Computed values

When NbO2F [Cc] is calculated with r²SCAN+rVV10, the maximum phonon frequency ω_max at the Gamma point (no NAC) is 986 1/cm, the position of the strongest Raman peak between 120 and 400 cm⁻¹ is 122 1/cm, the Raman scattering efficiency of the strongest peak in the 120–400 cm⁻¹ range is 906.6 10⁻⁹ per cm and steradian, the combined scattering efficiency of all Raman peaks from 120 to 400 cm⁻¹ (longitudinal optical phonons omitted) is 3532.6 10⁻⁹ per cm and steradian and the fraction of the full spectrum's integrated Raman intensity due to the strongest line from 120 to 400 cm⁻¹ is 12 %.
When CsCa(N₃)Cl₂ [P2/m, #10] is calculated with r²SCAN+rVV10, the maximum phonon frequency ω_max at the Gamma point (no NAC) is 2147 1/cm, the position of the strongest Raman peak between 120 and 400 cm⁻¹ is 135 1/cm, the Raman scattering efficiency of the strongest peak in the 120–400 cm⁻¹ range is 237.7 10⁻⁹ per cm and steradian, the combined scattering efficiency of all Raman peaks from 120 to 400 cm⁻¹ (longitudinal optical phonons omitted) is 350.9 10⁻⁹ per cm and steradian and the fraction of the full spectrum's integrated Raman intensity due to the strongest line from 120 to 400 cm⁻¹ is 60 %.
We ran r²SCAN+rVV10 on Ra₂TiO₄ [Cmcm, #63] and found that its maximum phonon frequency ω_max at the Gamma point (no NAC) is 601 1/cm, its Raman scattering efficiency of the strongest peak in the 120–400 cm⁻¹ range is 591.5 10⁻⁹ per cm and steradian, its combined scattering efficiency of all Raman peaks from 120 to 400 cm⁻¹ (longitudinal optical phonons omitted) is 1510.3 10⁻⁹ per cm and steradian and its fraction of the full spectrum's integrated Raman intensity due to the strongest line from 120 to 400 cm⁻¹ is 28 %.
We ran DFT (r2SCAN) on RbGeF₃ [P2₁/m, #11] and found that its maximum phonon frequency ω_max at the Gamma point (no NAC) is 566 1/cm, its position of the strongest Raman peak between 120 and 400 cm⁻¹ is 242 1/cm, its Raman scattering efficiency of the strongest peak in the 120–400 cm⁻¹ range is 18.5 10⁻⁹ per cm and steradian, its combined scattering efficiency of all Raman peaks from 120 to 400 cm⁻¹ (longitudinal optical phonons omitted) is 34.5 10⁻⁹ per cm and steradian and its fraction of the full spectrum's integrated Raman intensity due to the strongest line from 120 to 400 cm⁻¹ is 6 %.